First-principles data

baddeleyite-type hafnium oxide, oxygen–niobium defect pair (O_i–Nb_Hf), charge -2, spin 1/2, about C1 symmetry, nucleus: Hf with 7 O at 2.04 to 2.24 Å, 4.14 Å from the atom with the most spin | r2SCAN on HSE06 geometries (remark: hardly checked against measurements for such a metal; the isotropic part lacks core polarization) | isotropic ¹⁷⁷Hf hyperfine coupling a 4.52 MHz | axial ¹⁷⁷Hf hyperfine coupling b (A∥ = a + 2b) 0.39 MHz
HfSiO4 (I41/amd), F on O's site next to Y on Hf's site, charge -1, spin 1/2, about Cs symmetry, nucleus: Hf with 7 O at 2.10 to 2.23 Å and 1 F at 2.34 Å, 3.3 Å from the atom with the most spin | DD-PBE0 on HSE06 geometries (remark: this charge is never the stable one; the isotropic part lacks core polarization) | isotropic ¹⁷⁷Hf hyperfine coupling a 14.3 MHz | axial ¹⁷⁷Hf hyperfine coupling b (A∥ = a + 2b) 1.20 MHz
HfZrO4 (Pc), Si on Hf's site next to interstitial H, polar orthorhombic phase, Hf and Zr in alternate (001) planes, charge 0, spin 1/2, about C1 symmetry, nucleus: Hf with 7 O at 2.09 to 2.28 Å, 3.17 Å from the atom with the most spin | DD-PBE0 on HSE06 geometries (remark: this charge is never the stable one; the isotropic part lacks core polarization) | isotropic ¹⁷⁷Hf hyperfine coupling a 5.07 MHz | axial ¹⁷⁷Hf hyperfine coupling b (A∥ = a + 2b) 0.54 MHz
beta-Si3N4 (P63/m), C on Si's site next to Hf on Si's site, charge -3, spin 1/2, about C1 symmetry, nucleus: Hf with 5 N at 2.03 to 2.32 Å, part of the defect, 3.17 Å from the atom with the most spin | HSE06 (remark: the isotropic part lacks core polarization) | isotropic ¹⁷⁷Hf hyperfine coupling a -2.52 MHz | axial ¹⁷⁷Hf hyperfine coupling b (A∥ = a + 2b) 6.14 MHz
α-alumina (R-3c), vacancy–hafnium defect pair (V_Al–Hf_Al), charge +2, spin 2, about C1 symmetry, nucleus: Hf with 6 O at 1.93 to 2.22 Å, part of the defect, 4.4 Å from the atom with the most spin | HSE06 (remark: the ground state is unsure; the isotropic part lacks core polarization) | isotropic ¹⁷⁷Hf hyperfine coupling a -0.64 MHz | axial ¹⁷⁷Hf hyperfine coupling b (A∥ = a + 2b) 0.07 MHz
C (Fd-3m), Hf on C's site, charge -1, spin 1/2, about D2d symmetry, nucleus: Hf with 12 C at 1.92 to 2.60 Å, part of the defect and with the most spin | r2SCAN on HSE06 geometries (remark: hardly checked against measurements for such a metal; the orbital term is left out, and may be large; the isotropic part lacks core polarization) | isotropic ¹⁷⁷Hf hyperfine coupling a -23.8 MHz | axial ¹⁷⁷Hf hyperfine coupling b (A∥ = a + 2b) -5.48 MHz
w-aluminum nitride, sulfur–hafnium defect pair (S_N–Hf_Al), charge +1, spin 1/2, about Cs symmetry, nucleus: Hf with 4 N at 2.03 to 2.40 Å and 1 S at 2.41 Å, part of the defect and with the most spin | PBEsol on HSE06 geometries (remark: hardly checked against measurements for such a metal; the orbital term is left out, and may be large; the isotropic part lacks core polarization) | isotropic ¹⁷⁷Hf hyperfine coupling a -21.1 MHz | axial ¹⁷⁷Hf hyperfine coupling b (A∥ = a + 2b) -11.3 MHz
alpha-quartz silica, hafnium–hafnium defect pair (Hf_Si–Hf_Si), charge -1, spin 1/2, about C1 symmetry, nucleus: Hf with 4 O at 1.93 to 1.96 Å, part of the defect, 3.04 Å from the atom with the most spin | DD-PBE0 on HSE06 geometries (remark: hardly checked against measurements for such a metal; the orbital term is left out, and may be large; the isotropic part lacks core polarization) | isotropic ¹⁷⁷Hf hyperfine coupling a 173 MHz | axial ¹⁷⁷Hf hyperfine coupling b (A∥ = a + 2b) 16.0 MHz
hexagonal La2O3 (P-3m1), Hf on La's site next to Sr on La's site, charge +1, spin 1/2, about C1 symmetry, nucleus: Hf with 5 O at 2.01 to 2.12 Å, part of the defect, 3.1 Å from the atom with the most spin | PBEsol on HSE06 geometries (remark: a lower, rearranged state exists; the isotropic part lacks core polarization) | isotropic ¹⁷⁷Hf hyperfine coupling a -10.8 MHz | axial ¹⁷⁷Hf hyperfine coupling b (A∥ = a + 2b) -0.43 MHz